crystal	space group	system	method	remark	result	experiment
K3SbCl6	Fm-3m	-	PET-OMat-S+D3(BJ) (machine-learned potential)	-	volume 33.9 Å³/atom	-
ZrHfBa3O7	I4mm	-	DFT-PBEsol	-	density 6.968 g/cm³; mean distance to the nearest neighbour 2.249 Å; lattice constant a 4.170 Å; lattice constant c 21.76 Å; mean distance from the Ba site to its first shell of neighbours 2.906 Å	-
AlMg4Sr	P-6m2	-	SevenNet-l3i5 (machine-learned potential)	-	volume 26.8 Å³/atom	-
SnSi2O6	C2	uniaxial strain ∥ [001]: -2%	HSE06@PBE	-	theoretical smallest direct gap 5.452 eV	-
SnGeO4	Cmmm	-	GW (G0W0 from PBE)	-	theoretical smallest direct gap 2.661 eV	-
Hf2ZrNbO8	Pmm2	+2.4% biaxial strain in the (010) plane, other dimensions held	DFT (LDA)	doubtful	density of states within about 0.4 eV of the Fermi level 0.251 states/eV per atom	-
CrMo5Ti2N8	P3m1	+2% (0001) biaxial strain	PET-OMat-S (machine-learned potential)	-	volume 10.1 Å³/atom	-
Pb2ScSbO6	Imm2	-1.6% (100) biaxial strain	DFT-PBE	-	hole mass (harmonic mean over directions) 0.654 m_e; energy relative to the unstrained cell 5.146 meV/atom; mean in-plane stress, positive in tension -3.659 GPa	-
clausthalite (PbSe)	-	+2% (001) biaxial strain	DFT-PBEsol	without LO-TO splitting	highest zone-center phonon frequency 60 cm-1	unstrained PbSe (Fm-3m): zone-centre TO phonon = 44 cm⁻¹ (300 K)
Bi2YGa	P3m1	-	MACE-MPA-0 (machine-learned potential)	-	lowest optical phonon at the zone centre (negative if imaginary) 19.27 cm⁻¹	-
SnHfSr2O6	P4/m	-	DFT-PBEsol	-	formation energy -2.93 eV/atom	-
MgZn5O6	P3m1	-1% uniaxial strain along [1-100]	DFT (r2SCAN)	-	energy relative to the unstrained cell 0.439 meV/atom; uniaxial stress, positive in tension -1.210 GPa	-
NiIrRu2	Pmm2	uniaxial strain ∥ [100]: +1%	DFT-PBEsol	-	theoretical band gap 0.00 eV	-
CsCl-type MgPd	-	-	DFT (LDA)	-	theoretical band gap 0.00 eV	-
Sr2PtO2S2	Imm2	-	WC	doubtful: it includes the strain energy of another functional's geometry	formation energy -1.48 eV/atom	-
PdTiTe4	P2/m	using the TiFeTe4 cell parameters	rVV10	-	density of states within about 0.4 eV of the Fermi level 0.628 states/eV per atom	-
ZrHfO4	Pban	-	DFT (LDA)	-	mean electron effective mass 0.80 m_e	-
SnGeSi2O8	Cmm2	-	PBE+rVV10L	-	volume 9.4 Å³/atom	-
BiAsCr2O6	R3	-	rVV10+U	-	mean electron effective mass 1.15 m_e	-
Sn3SiO8	P2/m	-	DFT (r2SCAN)	-	formation energy -2.05 eV/atom	-
VGeSn	Fdd2	-	DFT (r2SCAN)	-	net magnetic moment 0.32 μB/atom	-
Ru3IrO8	Cmmm	-2% biaxial strain in the (010) plane	DFT (r2SCAN)	-	strain normal to the (010) plane 1.074 %	-
InCu3	P-3m1	using the Ag3In cell parameters	DFT-PBEsol	-	mean distance to the nearest neighbour 2.678 Å; mean distance from the Cu site to its 12 nearest neighbours 2.902 Å	-
ZrTiGe	Cmcm	-	DFT (r2SCAN)	-	volume 18.4 Å³/atom	-
AuLi3B4C4	P2/m	-	PET-MAD-S 1.6 (machine-learned potential)	-	volume 8.7 Å³/atom	-
CsTiBr3	P63/mmc	+3% biaxial strain in the (0001) plane	DFT-PBEsol	doubtful: the k-mesh, or the interpolation on it, may be too coarse	largest spin moment on one atom 1.046 μB	-
Sc2GaAlN4	P3m1	-	PET-OMAD-S+D3(BJ) (machine-learned potential)	-	shear modulus (Hill average) 58.92 GPa; Young's modulus (Hill average) 157.9 GPa; elastic constant C11 258.9 GPa; elastic constant C12 123.2 GPa; elastic constant C13 129.2 GPa; elastic constant C33 205.5 GPa	-
HfZnCu2O4	P-3m1	-	DFT-PBE	-	volume 13.0 Å³/atom	-
Sn3HfO8	C222	-	SevenNet-0+D3(BJ) (machine-learned potential)	-	volume 14.0 Å³/atom	-
GeSi3O8	C2/m	-0.75% (100) biaxial strain	HSE06@PBE	-	theoretical band gap 6.08 eV	-
SnWC2	P3m1	-	DFT-PBE	-	volume 14.8 Å³/atom	-
Ti10Ge5Si	Amm2	+1% biaxial strain in the (100) plane	PET-OMAD-S (machine-learned potential)	-	energy relative to the unstrained cell 3.144 meV/atom; mean in-plane stress, positive in tension 3.210 GPa	-